Calculated properties

| compound | space group | method | remark | E$_{f}$ [eV per atom] |
|---|---|---|---|---|
| Mg$_{2}$RuSn | P6$_{3}$/mmc | rSCAN | doubtful: it includes the strain energy of another functional's geometry | -0.20 |
| CoRh$_{2}$Ni$_{3}$Zn$_{6}$ | Immm | optB88-vdW | doubtful: it includes the strain energy of another functional's geometry | -0.25 |
| LuOH | R-3m | MS0 | - | -2.40 |
| ordered Si$_{1.5}$Ge$_{0.5}$N$_{2}$O | P1 | PBEsol | - | -1.45 |
| ordered CdS$_{0.2}$Te$_{0.2}$Se$_{0.6}$ | P1 | PET-OMAD-S (machine-learned potential) | - | -0.53 |
| ZrPdNiGa | F-43m | r2SCAN | - | -0.61 |
| ordered InAs$_{0.5}$Sb$_{0.5}$ | R3m | vdW-DF3-opt2 | doubtful: it includes the strain energy of another functional's geometry | -0.11 |
| FrCs$_{5}$H$_{2}$F$_{4}$ | C2/m | r2SCAN | - | -1.98 |
| ordered Hg$_{2}$Se$_{0.5}$S$_{0.5}$Po | I$\bar{4}$ | HSE06 | - | -0.20 |
| MgSnO$_{3}$ | Pnma | r²SCAN+rVV10 | - | -2.32 |
| Ti$_{3}$Sb | Pm$\bar{3}$n | r²SCAN+SOC | - | -0.43 |
| Bi$_{2}$InS$_{4}$Cl | C2/m | PBEsol | - | -0.60 |
| ZnIn2GeO6 | P-3m1 | rVV10 | - | -1.35 |
| CdIn$_{2}$PbAs$_{4}$ | I$\bar{4}$2m | SG4 | - | -0.01 |
| ordered In$_{0.75}$Ga$_{0.25}$Te | R3m | MACE-MPA-0+D3(BJ) (machine-learned potential) | - | -0.28 |
| ordered Lu$_{2}$Te$_{1.5}$S$_{1.5}$ | Pm | vdW-DF2 | - | -1.72 |
| PtPd$_{2}$Ga | P4/mmm | r2SCAN | - | -0.46 |
| MgSiAsP | I2$_{1}$2$_{1}$2$_{1}$ | WC | doubtful: it includes the strain energy of another functional's geometry | -0.36 |
| Cu$_{4}$Pt | C2/m | vdW-DF3-opt2 | doubtful: it includes the strain energy of another functional's geometry | -0.09 |
| Hg3Be3Se4Te2 | P3m1 | PET-MAD-S 1.6 (machine-learned potential) | - | -0.39 |
| SrFe$_{2}$SiP | I4mm | RPA@r²SCAN | - | -0.52 |
| SrCuIn | C2/m | HSE06 | - | -0.29 |
| KInCl$_{3}$ | R3 | PBEsol | - | -1.46 |
| Ir4Mg3In5 | P-43m | PET-OMat-S (machine-learned potential) | - | -0.20 |